{"compound": "MgRhSi2", "space_group": "Cmcm", "system": "(010) surface, 17.9 Å film", "method": "r2SCAN", "workfunction [eV]": 3.54}
{"compound": "Au4 Rh1 Sc5 (110)", "space_group": "P4/mmm", "system": "4.7 Å thick", "method": "r2SCAN+SOC", "workfunction [eV]": 3.65}
{"compound": "Ge1 Ni1 Zr1 (11-20)", "space_group": "P6_3mc", "system": "8.1 Å thick", "method": "r2SCAN", "workfunction [eV]": 4.09}
{"compound": "Ga8 Ge1 Pt6 (0001)", "space_group": "R-3", "system": "10.5 Å thick", "method": "r2SCAN", "workfunction [eV]": 4.27}
{"compound": "Ag1 Pd2 Ti2 (100)", "space_group": "P4/mbm", "system": "7.4 Å thick", "method": "HISS", "workfunction [eV]": 4.15}
{"compound": "Cu3 O8 V2", "system": "(001) film, about 12 Å thick, with sulfur in place of the outermost oxygen", "method": "optPBE-vdW", "workfunction [eV]": 5.85}
{"compound": "LaAuGe", "system": "(11-20) film, about 9 Å thick (on the ordered crystal's own axes)", "method": "HSE06", "workfunction [eV]": 3.60}
{"compound": "Au1 In3 Zr4 (110)", "space_group": "P4/mmm", "system": "11.0 Å thick", "method": "r2SCAN+D3(BJ)", "workfunction [eV]": 3.89}
{"compound": "C54 TiGe2 (010)", "space_group": "Fddd", "system": "4.3 Å thick", "method": "LDA", "workfunction [eV]": 4.68}
{"compound": "Mo1 Nb1 Ti1 (11-20)", "space_group": "P3m1", "system": "6.7 Å thick", "method": "r2SCAN+D3(BJ)-ATM+SOC", "workfunction [eV]": 4.57}
{"compound": "Cs1 F1 I1 (001)", "space_group": "I4/mmm", "system": "10.5 Å thick", "method": "r2SCAN+D3(BJ)", "workfunction [eV]": 6.30}
{"compound": "Bi1 Ga2 Sn2 (101)", "space_group": "I4/mmm", "system": "7.5 Å thick", "method": "r2SCAN", "remark": "doubtful", "workfunction [eV]": 4.00}
{"compound": "Ir3 Ni1 (100)", "space_group": "I4/mmm", "system": "9.4 Å thick", "method": "optPBE-vdW", "workfunction [eV]": 5.60}
{"compound": "Ir2Co", "system": "(110) film, about 9 Å thick ({100} on the underlying cubic axes)", "method": "MGGAC", "remark": "doubtful", "workfunction [eV]": 5.19}
{"compound": "Ge1 Hf1 Ni1 (100)", "space_group": "Pnma", "system": "12.9 Å thick", "method": "PBEsol", "workfunction [eV]": 4.63}
{"compound": "Al1 Ir1 Ru1 Ti1", "system": "(110) film, approximately 11 Å thick", "method": "r2SCAN", "workfunction [eV]": 4.60}